{"formula": "gas-phase dissociative electron attachment e⁻ + YCl3(NMe3) → YCl2(NMe3)⁻ + Cl", "xc": "PBE0-D3(BJ)//ωB97X-D3(BJ)", "remark": "not checked against measurements", "thermochemical threshold energy at 0 K [eV]": 5.24}